Computed values

Within r²SCAN, Ga at the Σ11 symmetric tilt grain boundary of bcc Mo with boundary plane (332) and tilt axis [11̄0] (substituting on the most open Mo site, one solute atom per 0.93 nm²) (remark: this method missed its lab check) is found to have a segregation energy ΔE_seg from a bulk Mo substitutional site (negative if bound) of -0.15 eV.
Co at the coincidence interface of Mo(110) with Ti(0001) (substituting on the most compressed Mo site, one solute atom per 1.05 nm², matched at 15:14 surface cells, rotated by 0.4°, Ti strained by 1.4% and -0.6%) was studied in r²SCAN (remark: not checked against measurements; an idealized interface, with no sites tried inside the Ti; the partner has distorted), where its segregation energy ΔE_seg from a bulk Mo substitutional site (negative if bound) equals 0.11 eV.
Au at the coincidence-site interface formed by joining Mo(110) to Ru(0001) (substituting on the most compressed Mo site, one solute atom per 1.05 nm², matched at 15:16 surface cells, rotated by 24.7°, Ru strained by 3% and 0.9%) was studied in r²SCAN (remark: not checked against measurements; an idealized interface, with no sites tried inside the Ru), where its segregation energy ΔE_seg from a bulk Mo substitutional site (negative if bound) equals -0.29 eV.
Within GGA-PBEsol, Be at the coincidence-site interface joining Mo(001) to TiN(001) (one solute atom per 0.79 nm², matched at 8:9 surface cells, rotated by 45°, TiN strained by -0.7% and -0.7%) (remark: not checked against measurements; an idealized interface, with no sites tried inside the TiN) is found to have a solute binding energy at the most stable site relative to a substitutional site in bulk Mo, negative if bound of -1.96 eV.